Calculated properties

orthorhombic Co4Fe4NiPt in #38, (010) surface plane, 7.2 Å thick film / BLYP (remark: doubtful: it includes the strain energy of another functional's geometry) / surface energy: 1.9 J/m2
orthorhombic AuMg2Y in #63, (010) surface plane, 15.2 Å thick film / r²SCAN+SOC (remark: doubtful: it includes the strain energy of another functional's geometry) / surface energy: 1.0 J/m2
Sc2TiRu3Si3 in Amm2, (010) surface, 17.4 Å film / DFT (PBEsol) / surface energy: 2.4 J/m2
orthorhombic K2PdS2 in #71, (100) surface plane, 10.8 Å thick film / optB88-vdW (remark: doubtful: it includes the strain energy of another functional's geometry) / surface energy: 1.0 J/m2
rhombohedral CoNi3Pd3 in #160, (11-20) surface plane, 5.2 Å thick film / EAM (force field) / surface energy: 1.8 J/m2
orthorhombic CuInTe2 in #31, (100) surface plane, 4.4 Å thick film / HISS+SOC (remark: doubtful: it includes the strain energy of another functional's geometry) / surface energy: 0.2 J/m2
Au3GeSb in P-1, (010) surface, 12.4 Å film / DFT (PBEsol) / surface energy: 0.5 J/m2
monoclinic GaIn3N6Sc2 in #12, (100) surface plane, 4.8 Å thick film / DFT (PBEsol) / surface energy: 2.0 J/m2
rhombohedral BZr2 in #160, (11-20) surface plane, 7.9 Å thick film / PET-OMAD-S (machine-learned potential) (remark: doubtful: the cells may differ in a second way, such as a distortion that only some of them made, so their differences needn't come from the stated change) / surface energy: 2.0 J/m2
Ag2HgGeSe4 in I-42m, (100) surface, 8.8 Å film / vdW-DF-C09 (remark: doubtful: it includes the strain energy of another functional's geometry) / surface energy: 0.7 J/m2
tetragonal H4K2Mg in #139, (001) surface plane, 13.4 Å thick film / hybrid DFT (HSE06) / surface energy: 0.1 J/m2
KAsF6 in C2/m, (010) surface, 7.7 Å film / r²SCAN+D4 / surface energy: 0.1 J/m2